Calculations on an O atom (bonded to 3 In and 1 Zn at 1.94 to 2.20 Å) in am-InGaZnO4 (defect-free, quenched sample 5) with HSE06 on r²SCAN geometries (remark: such values missed their lab check; a learned potential made the glass) yield a C_Q (e²qQ/h) of ¹⁷O of -2.03 MHz.
Calculations on an O atom (bonded to 1 In and 2 Ga at 1.83 to 2.10 Å) in non-crystalline In–Ga–Zn oxide with [In]:[Ga]:[Zn] = 2:1:1 (defect-free, quenched sample 3) with r2SCAN (remark: such values missed their lab check; a learned potential made the glass) yield a C_Q (e²qQ/h) of ¹⁷O of 5.07 MHz and a quadrupole asymmetry parameter η of 0.51.
Calculations on an O atom (bonded to 3 In and 1 Zn; 2.86 Å from the defect) at an O vacancy (charge +2; the missing O was bonded to 2 In and 1 Zn; nearest metals In at 2.1 Å, Zn at 2.2 Å, In at 2.3 Å, Zn at 2.9 Å and In at 2.9 Å) in amorphous In-Zn-O with In:Zn = 1:1 with HSE06 on r²SCAN geometries (remark: such values missed their lab check; a learned potential made the glass) yield a C_Q (e²qQ/h) of ¹⁷O of 2.76 MHz.